{"formula": "gas-phase reaction cyclo[CH(CH2CH3)CH2CH2CH2CH2CH2] → cyclo[C(CHCH3)CH2CH2CH2CH2CH2] + H2", "xc": "optB88-vdW//PBE0-D3(BJ)", "remark": "not checked against measurements", "heat of reaction, ΔH, at 298 K [kJ mol⁻¹]": 99.1}
{"formula": "the gas-phase reaction SiCl3CH2CHCH2 → CH2CHCH2Cl + SiCl2", "xc": "PBE0-D3(BJ)", "ν‡ (magnitude of the imaginary frequency) [cm^-1]": 317, "TS Si···Cl distance (bond cleavage) [Å]": 2.39, "TS Si···C distance (bond cleavage) [Å]": 3.287, "C-Cl bond length in the transition state (forming bond) [Å]": 2.033}